Simulation summary

BaCa2Cd (Cmcm, #63); HSE06; average volume per atom 43 Å³ per atom
Cu2HgSiSe2Te2 (Ama2, #40); r²SCAN; average volume per atom 25 Å³ per atom
Mn6GaGe (P4/mmm, #123); r²SCAN (remark: not the ground state; doubtful: it relaxed to a cell whose proportions differ from the given one's by over 8%); average volume per atom 14 Å³ per atom
Y4CdAuZn2 (Pmm2, #25); GGA-PBEsol; average volume per atom 23 Å³ per atom
Sr2Cu2SiGe3 (Amm2, #38); r²SCAN; average volume per atom 20 Å³ per atom
FeAsSe (P2_1/c, #14); GGA-PBEsol; average volume per atom 15 Å³ per atom
Cd2Zn5S5Se2 (R3m, #160); r²SCAN; average volume per atom 22 Å³ per atom
diiron silicide (P4/mmm, #123), ferromagnetically ordered; r²SCAN (remark: doubtful); average volume per atom 11 Å³ per atom
SnPt3S4Se4 (P3m1, #156), under 1 GPa pressure; GFN1-xTB (tight binding); average volume per atom 17 Å³ per atom
Ag4TiGeS6 (Cm, #8), under 8 GPa pressure; GGA-PBEsol; average volume per atom 17 Å³ per atom
HgTa2O6 (P4_2/mnm, #136), -1.5% (001) biaxial strain; TM; average volume per atom 13 Å³ per atom
Ta2PdSb3 (P-4m2, #115); HSE06; average volume per atom 20 Å³ per atom